DFT results

Task: estimate the r2SCAN+rVV10 result for a freestanding (011)-oriented Hf0.5Zr0.5O2 thin film 8 cation layers thick, cut from the ferroelectric orthorhombic Pca2_1 phase (polar along c, Hf and Zr ordered in alternate layers, positive face with 2 adsorbed H2O minus 1 H⁺, negative face with 2 adsorbed H2O plus 1 H⁺, all per 37 Å²) (remark: not checked against measurements).
Answer: polar displacement at the film center normalized to the bulk value (along the bulk polar direction) 105 %, magnitude of the in-plane relative cation–anion displacement in the middle of the slab 0.205 Å and cation off-centering with respect to the anion sublattice in the middle of the film, toward the positive face 0.221 Å